First-principles data

At the r2SCAN level, an O atom (neighbours Zn at 1.93 Å (which has 4 O), Zn at 2.04 Å (4 O), Zn at 2.09 Å (5 O), In at 2.13 Å (5 O); 2.58 Å from the defect) at an O vacancy holding one H (charge +1; as H on metal; the missing O was bonded to 2 In, 1 Ga and 1 Zn; nearest metals Ga at 2.0 Å, In at 2.3 Å, Zn at 2.3 Å, In at 2.4 Å and Zn at 3.3 Å) in glassy InGaZnO4 (remark: such values missed their lab check; a learned potential made the glass; the sign means little, as η is near 1) shows a ¹⁷O NMR quadrupolar coupling parameter C_Q of -1.76 MHz and an electric-field-gradient (EFG) asymmetry η of 0.93.